With r2SCAN+rVV10, we obtain for Zn_4 cluster on the clean α-Al$_{2}$O$_{3}$(0001) surface (lowest flat-lying form) (remark: the flat form isn't level) a smallest Zn-Zn separation within the cluster of 2.44 Å, a shortest adsorbate–O(surface) distance of 2.10 Å, a Σq_Bader over the cluster atoms of 0.19 e, a net spin magnetization of the cluster by Hirshfeld partitioning of 0.0 Bohr magnetons and a cluster adhesion energy referenced to the unrelaxed gas-phase cluster in its supported shape (positive means bound) of 2.89 eV. Calculations on a 2-atom Zn cluster on monolayer WSe2 (lowest flat-lying form) with r2SCAN+rVV10 yield a smallest Zn-Zn separation within the cluster of 2.74 Å, a shortest adsorbate–Se(surface) distance of 3.23 Å, a Σq_Bader over the cluster atoms of 0.13 e, a net spin magnetization of the cluster by Hirshfeld partitioning of 0.0 Bohr magnetons and a cluster adhesion energy referenced to the unrelaxed gas-phase cluster in its supported shape (positive means bound) of 0.50 eV. Calculations on cluster of 6 Zn atoms on W(110) (lowest flat-lying form) with r2SCAN+rVV10 yield a smallest Zn-Zn separation within the cluster of 2.62 Å, a shortest adsorbate–W(surface) distance of 2.55 Å, a Σq_Bader over the cluster atoms of -0.49 e, a net spin magnetization of the cluster by Hirshfeld partitioning of 0.0 Bohr magnetons and a cluster adhesion energy referenced to the unrelaxed gas-phase cluster in its supported shape (positive means bound) of 12.00 eV. With r2SCAN+rVV10, we obtain for cluster of 4 Zn atoms on Si(111) terminated by a single H on each top Si atom (lowest heaped or upright form) a smallest Zn-Zn separation within the cluster of 2.57 Å, a shortest adsorbate–H(surface) distance of 2.65 Å, a Σq_Bader over the cluster atoms of 0.07 e, a net spin magnetization of the cluster by Hirshfeld partitioning of 0.0 Bohr magnetons and a cluster adhesion energy referenced to the unrelaxed gas-phase cluster in its supported shape (positive means bound) of 0.31 eV.